Formula; Case; Functional; Remark; Result
a-InGaZnO (In:Ga:Zn = 2:1:2); "In atom (bonded to 5 O; 3.41 Å from the defect) at an O vacancy (charge 0; the missing O was bonded to 2 Ga and 1 Zn; nearest metals Ga at 1.3 Å, Zn at 1.9 Å, Ga at 2.7 Å, Zn at 2.8 Å and In at 3.4 Å)"; r²SCAN; "not checked against measurements; a learned potential made the glass; includes a lasting rearrangement of the glass; with the core hole its sign may differ"; "initial-state chemical shift of the In 1s binding energy from its mean in the defect-free film 0.01 eV; In 1s BE shift (initial state only, same atom, defective minus pristine) -0.10 eV"
a-InGaZnO (In:Ga:Zn = 2:1:1); "In atom (bonded to 5 O and 1 H; to 5 O without the defect; 2.08 Å from the defect) at interstitial H (charge -1; as H on metal; nearest metals In at 1.8 Å, In at 2.1 Å, In at 2.8 Å, Ga at 3.1 Å and In at 3.2 Å)"; r²SCAN; "not checked against measurements; a learned potential made the glass; usually not the lowest form at this charge; without the cell's charged background, about 0.2 eV higher per unit of positive charge; with the core hole its sign may differ"; "initial-state chemical shift of the In 1s binding energy from its mean in the defect-free film 0.21 eV; In 1s BE shift (initial state only, same atom, defective minus pristine) -0.23 eV"
a-InGaZnO (In:Ga:Zn = 3:1:2); "In atom (bonded to 6 O; 3.93 Å from the defect) (the lower in shift of 2 such) at an O vacancy with one H 2.8 Å away (charge -1; as H on metal; the missing O was bonded to 2 In, 1 Ga and 1 Zn; the metals nearest to the vacant site are In at 1.5 Å, In at 2.1 Å, Zn at 2.2 Å, Ga at 2.2 Å and Ga at 3.4 Å)"; r²SCAN; "not checked against measurements; a learned potential made the glass; metals trap two of the electrons, and in HSE06 such forms are almost never as stable as charge +1; without the cell's charged background, about 0.2 eV higher per unit of positive charge; with the core hole its sign may differ"; "initial-state chemical shift of the In 1s binding energy from its mean in the defect-free film -0.07 eV; In 1s BE shift (initial state only, same atom, defective minus pristine) 0.09 eV"
a-InGaZnO (In:Ga:Zn = 10:1:1); "In atom (bonded to 6 O; 3.74 Å from the defect) at an O vacancy holding one H (charge -1; as H on metal; the missing O was bonded to 4 In; nearest metals In at 1.7 Å, In at 1.9 Å, In at 2.6 Å, In at 2.6 Å and In at 4.0 Å)"; r²SCAN; "not checked against measurements; a learned potential made the glass; it may ionize in a larger cell; metals trap two of the electrons, and in HSE06 such forms are almost never as stable as charge +1; without the cell's charged background, about 0.2 eV higher per unit of positive charge; with the core hole its sign may differ"; "initial-state chemical shift of the In 1s binding energy from its mean in the defect-free film -0.23 eV; In 1s BE shift (initial state only, same atom, defective minus pristine) 0.11 eV"
amorphous In-Ga-Zn oxide (In:Ga:Zn = 3:2:1); "In atom (bonded to 6 O; to 5 O without the defect; 3.43 Å from the defect) at interstitial H (charge -1; as H on metal; nearest metals Zn at 1.6 Å, In at 1.9 Å, In at 2.8 Å, Ga at 3.1 Å and In at 3.4 Å)"; r²SCAN; "not checked against measurements; a learned potential made the glass; usually not the lowest form at this charge; includes a lasting rearrangement of the glass; without the cell's charged background, about 0.2 eV higher per unit of positive charge; with the core hole its sign may differ"; "initial-state chemical shift of the In 1s binding energy from its mean in the defect-free film 0.19 eV; In 1s BE shift (initial state only, same atom, defective minus pristine) 0.00 eV"
amorphous indium zinc oxide with an atomic In:Zn ratio of 2:1; "In atom (with a share of the trapped electrons; neighbours O at 2.17, 2.22, 2.22, 2.25 and 2.64 Å; nearest metal In at 2.83 Å; 5.46 Å from the defect) at interstitial H (charge -1; as a hydroxyl; nearest metals Zn at 2.4 Å, In at 2.6 Å, In at 2.7 Å, Zn at 2.8 Å and In at 2.9 Å)"; r²SCAN; "not checked against measurements; a learned potential made the glass; it may ionize in a larger cell; metals trap two of the electrons, and in HSE06 such forms are almost never as stable as charge +1; includes a lasting rearrangement of the glass; without the cell's charged background, about 0.2 eV higher per unit of positive charge; with the core hole its sign may differ"; "initial-state chemical shift of the In 1s binding energy from its mean in the defect-free film 0.24 eV; In 1s BE shift (initial state only, same atom, defective minus pristine) -0.12 eV"
amorphous InGaZnO4 of low density (5.53 g/cm³); "In atom (with a share of the trapped electrons; neighbours O at 2.17, 2.22 and 2.22 Å; nearest metal Zn at 3.07 Å; 1.48 Å from the defect) at an O vacancy with one H 2.6 Å away (charge -1; as H on metal; the missing O was bonded to 2 In and 1 Zn; the metals nearest to the vacant site are In at 1.5 Å, In at 1.9 Å, Zn at 3.3 Å, Zn at 3.4 Å and Zn at 3.5 Å)"; r²SCAN; "not checked against measurements; a learned potential made the glass; the structure isn't a minimum in HSE06; metals trap two of the electrons, and in HSE06 such forms are almost never as stable as charge +1; without the cell's charged background, about 0.2 eV higher per unit of positive charge; with the core hole its sign may differ"; "initial-state chemical shift of the In 1s binding energy from its mean in the defect-free film 0.61 eV; In 1s BE shift (initial state only, same atom, defective minus pristine) 0.75 eV"
amorphous In-Ga oxide (In:Ga = 2:1); "In atom (bonded to 6 O; 3.72 Å from the defect) at an O vacancy holding one H (charge +1; as H on metal; the missing O was bonded to 1 In and 2 Ga; nearest metals Ga at 1.9 Å, Ga at 2.5 Å, In at 2.6 Å, In at 2.9 Å and Ga at 3.6 Å)"; r²SCAN; "not checked against measurements; a learned potential made the glass; without the cell's charged background, about 0.2 eV higher per unit of positive charge; with the core hole its sign may differ"; "initial-state chemical shift of the In 1s binding energy from its mean in the defect-free film 0.74 eV; In 1s BE shift (initial state only, same atom, defective minus pristine) 0.16 eV"
amorphous indium gallium oxide with an atomic In:Ga ratio of 3:1; "In atom (bonded to 6 O; to 7 O without the defect; 2.67 Å from the defect) at an O vacancy (charge +2; the missing O was bonded to 4 In; nearest metals In at 2.5 Å, In at 2.6 Å, In at 2.7 Å, In at 2.8 Å and Ga at 2.9 Å)"; r²SCAN; "not checked against measurements; a learned potential made the glass; without the cell's charged background, about 0.2 eV higher per unit of positive charge; with the core hole its sign may differ"; "initial-state chemical shift of the In 1s binding energy from its mean in the defect-free film -0.17 eV; In 1s BE shift (initial state only, same atom, defective minus pristine) -0.30 eV"
amorphous In-Ga oxide (In:Ga = 1:1); "In atom (bonded to 6 O; 3.47 Å from the defect) at an O vacancy holding one H (charge -1; as H on metal; the missing O was bonded to 1 In and 2 Ga; nearest metals Ga at 2.0 Å, Ga at 2.2 Å, In at 2.3 Å, In at 2.8 Å and In at 3.5 Å)"; r²SCAN; "not checked against measurements; a learned potential made the glass; metals trap two of the electrons, and in HSE06 such forms are almost never as stable as charge +1; includes a lasting rearrangement of the glass; without the cell's charged background, about 0.2 eV higher per unit of positive charge; with the core hole its sign may differ"; "initial-state chemical shift of the In 1s binding energy from its mean in the defect-free film -0.79 eV; In 1s BE shift (initial state only, same atom, defective minus pristine) -0.18 eV"
amorphous indium zinc oxide with an atomic In:Zn ratio of 5:1; "In atom (bonded to 5 O; 3.90 Å from the defect) at an O vacancy holding two H (charge 0; as two H on metals; the missing O was bonded to 2 In and 1 Zn; nearest metals Zn at 2.0 Å, In at 2.2 Å, In at 2.5 Å, Zn at 2.7 Å and In at 3.5 Å)"; r²SCAN; "not checked against measurements; a learned potential made the glass; includes a lasting rearrangement of the glass; with the core hole its sign may differ"; "initial-state chemical shift of the In 1s binding energy from its mean in the defect-free film -0.03 eV; In 1s BE shift (initial state only, same atom, defective minus pristine) 0.10 eV"
amorphous In-Ga-Zn oxide (In:Ga:Zn = 2:1:3); "In atom (bonded to 5 O; to 6 O without the defect; 2.50 Å from the defect) at an O vacancy holding one H (charge +1; as H on metal; the missing O was bonded to 2 In and 2 Zn; nearest metals Zn at 1.8 Å, In at 2.0 Å, In at 2.5 Å, Zn at 2.7 Å and In at 3.5 Å)"; r²SCAN; "not checked against measurements; a learned potential made the glass; without the cell's charged background, about 0.2 eV higher per unit of positive charge; with the core hole its sign may differ"; "initial-state chemical shift of the In 1s binding energy from its mean in the defect-free film 0.25 eV; In 1s BE shift (initial state only, same atom, defective minus pristine) 0.36 eV"
amorphous In-Ga-Zn oxide (In:Ga:Zn = 4:1:1); "In atom (bonded to 4 O and 1 H; to 5 O without the defect; 1.99 Å from the defect) at an O vacancy with one H 2.5 Å away (charge -1; as H on metal; the missing O was bonded to 4 In; the metals nearest to the vacant site are In at 1.9 Å, In at 2.0 Å, In at 2.0 Å, In at 2.4 Å and In at 3.7 Å)"; r²SCAN; "not checked against measurements; a learned potential made the glass; the structure isn't a minimum in HSE06; it may ionize in a larger cell; metals trap two of the electrons, and in HSE06 such forms are almost never as stable as charge +1; includes a lasting rearrangement of the glass; without the cell's charged background, about 0.2 eV higher per unit of positive charge; with the core hole its sign may differ"; "initial-state chemical shift of the In 1s binding energy from its mean in the defect-free film 0.54 eV; In 1s BE shift (initial state only, same atom, defective minus pristine) 0.47 eV"
a-InGaZnO (In:Ga:Zn = 5:1:3); "In atom (bonded to 5 O; 3.87 Å from the defect) at interstitial H (charge -1; as H on metal; nearest metals Zn at 1.7 Å, In at 1.9 Å, Zn at 2.5 Å, Ga at 2.9 Å and In at 3.2 Å)"; r²SCAN; "not checked against measurements; a learned potential made the glass; usually not the lowest form at this charge; without the cell's charged background, about 0.2 eV higher per unit of positive charge; with the core hole its sign may differ"; "initial-state chemical shift of the In 1s binding energy from its mean in the defect-free film 0.21 eV; In 1s BE shift (initial state only, same atom, defective minus pristine) -0.12 eV"
a-InGaZnO (In:Ga:Zn = 5:1:6); "In atom (with a share of the trapped electrons; neighbours O at 2.14, 2.19, 2.23 and 2.35 Å; nearest metal Zn at 2.53 Å; 2.51 Å from the defect) at interstitial H (charge -1; as a hydroxyl; nearest metals Zn at 2.3 Å, Zn at 2.4 Å, Zn at 2.5 Å, In at 2.5 Å and Zn at 2.8 Å)"; r²SCAN; "not checked against measurements; a learned potential made the glass; it may ionize in a larger cell; metals trap two of the electrons, and in HSE06 such forms are almost never as stable as charge +1; without the cell's charged background, about 0.2 eV higher per unit of positive charge; with the core hole its sign may differ"; "initial-state chemical shift of the In 1s binding energy from its mean in the defect-free film 0.22 eV; In 1s BE shift (initial state only, same atom, defective minus pristine) 0.32 eV"
amorphous In-Ga-Zn oxide (In:Ga:Zn = 2:3:1); "In atom (bonded to 5 O; 3.21 Å from the defect) at an O vacancy holding two H (charge 0; as two H on metals; the missing O was bonded to 1 In and 2 Ga; nearest metals Ga at 2.0 Å, In at 2.1 Å, Ga at 2.5 Å, In at 3.0 Å and Ga at 3.4 Å)"; r²SCAN; "not checked against measurements; a learned potential made the glass; with the core hole its sign may differ"; "initial-state chemical shift of the In 1s binding energy from its mean in the defect-free film 0.20 eV; In 1s BE shift (initial state only, same atom, defective minus pristine) 0.01 eV"
amorphous indium gallium oxide with an atomic In:Ga ratio of 1:2; "In atom (bonded to 5 O; 2.74 Å from the defect) at an O vacancy with one H 3.4 Å away (charge +1; as H on metal; the missing O was bonded to 1 In and 3 Ga; the metals nearest to the vacant site are Ga at 1.8 Å, Ga at 2.0 Å, Ga at 2.2 Å, In at 2.7 Å and Ga at 3.3 Å)"; r²SCAN; "not checked against measurements; a learned potential made the glass; without the cell's charged background, about 0.2 eV higher per unit of positive charge; with the core hole its sign may differ"; "initial-state chemical shift of the In 1s binding energy from its mean in the defect-free film -0.16 eV; In 1s BE shift (initial state only, same atom, defective minus pristine) 0.12 eV"
amorphous In-Zn oxide (In:Zn = 1:5); "In atom (neighbours O at 2.09, 2.10, 2.20, 2.21 and 2.21 Å; nearest metal Zn at 2.97 Å), defect-free, quenched sample 4"; r²SCAN; "not checked against measurements; a learned potential made the glass"; initial-state chemical shift of the In 1s binding energy from its mean in the defect-free film -0.08 eV
a-InGaZnO (In:Ga:Zn = 3:1:1); "In atom (bonded to 6 O; 3.89 Å from the defect) at an O vacancy with one H 2.8 Å away (charge -1; as H on metal; the missing O was bonded to 3 In and 1 Ga; the metals nearest to the vacant site are Ga at 1.4 Å, In at 2.0 Å, In at 2.5 Å, In at 3.6 Å and Ga at 3.9 Å)"; r²SCAN; "not checked against measurements; a learned potential made the glass; metals trap two of the electrons, and in HSE06 such forms are almost never as stable as charge +1; without the cell's charged background, about 0.2 eV higher per unit of positive charge; with the core hole its sign may differ"; "initial-state chemical shift of the In 1s binding energy from its mean in the defect-free film -0.04 eV; In 1s BE shift (initial state only, same atom, defective minus pristine) -0.29 eV"
amorphous In-Ga-Zn oxide (In:Ga:Zn = 1:3:2); "In atom (with a share of the trapped electrons; neighbours O at 2.07, 2.13 and 2.18 Å; nearest metal Zn at 2.80 Å; 1.58 Å from the defect) at an O vacancy (charge 0; the missing O was bonded to 1 In, 2 Ga and 1 Zn; nearest metals In at 1.6 Å, Ga at 2.0 Å, Zn at 2.1 Å, Ga at 2.2 Å and Zn at 3.6 Å)"; r²SCAN; "not checked against measurements; a learned potential made the glass; with the core hole its sign may differ"; "initial-state chemical shift of the In 1s binding energy from its mean in the defect-free film 0.06 eV; In 1s BE shift (initial state only, same atom, defective minus pristine) 0.09 eV"
a-InGaZnO (In:Ga:Zn = 1:1:4); "In atom (bonded to 6 O; 2.86 Å from the defect) at interstitial H (charge +1; as a hydroxyl; nearest metals Zn at 2.3 Å, Ga at 2.6 Å, Ga at 2.7 Å, In at 2.9 Å and Zn at 2.9 Å)"; r²SCAN; "not checked against measurements; a learned potential made the glass; without the cell's charged background, about 0.2 eV higher per unit of positive charge; with the core hole its sign may differ"; "initial-state chemical shift of the In 1s binding energy from its mean in the defect-free film -0.46 eV; In 1s BE shift (initial state only, same atom, defective minus pristine) 0.19 eV"
a-InGaZnO (In:Ga:Zn = 1:4:1); "In atom (bonded to 5 O; 3.62 Å from the defect) at an O vacancy holding one H (charge +1; as H on metal; the missing O was bonded to 3 Ga; nearest metals Ga at 1.8 Å, Ga at 2.0 Å, Ga at 2.5 Å, Ga at 3.4 Å and In at 3.6 Å)"; r²SCAN; "not checked against measurements; a learned potential made the glass; without the cell's charged background, about 0.2 eV higher per unit of positive charge; with the core hole its sign may differ"; "initial-state chemical shift of the In 1s binding energy from its mean in the defect-free film -0.08 eV; In 1s BE shift (initial state only, same atom, defective minus pristine) 0.07 eV"
amorphous In2O3; "In atom (bonded to 5 O; to 6 O without the defect; 2.64 Å from the defect) at an O vacancy (charge +2; the missing O was bonded to 3 In; nearest metals In at 2.2 Å, In at 2.4 Å, In at 2.6 Å, In at 3.0 Å and In at 3.4 Å)"; r²SCAN; "not checked against measurements; a learned potential made the glass; without the cell's charged background, about 0.2 eV higher per unit of positive charge; with the core hole its sign may differ"; "initial-state chemical shift of the In 1s binding energy from its mean in the defect-free film -0.19 eV; In 1s BE shift (initial state only, same atom, defective minus pristine) -0.11 eV"
a-InGaZnO (In:Ga:Zn = 1:1:2); "In atom (bonded to 5 O; 2.66 Å from the defect) at interstitial H (charge +1; as a hydroxyl; nearest metals Ga at 2.5 Å, In at 2.7 Å, Zn at 2.7 Å, Zn at 2.7 Å and Zn at 2.9 Å)"; r²SCAN; "not checked against measurements; a learned potential made the glass; without the cell's charged background, about 0.2 eV higher per unit of positive charge; with the core hole its sign may differ"; "initial-state chemical shift of the In 1s binding energy from its mean in the defect-free film 0.42 eV; In 1s BE shift (initial state only, same atom, defective minus pristine) 0.33 eV"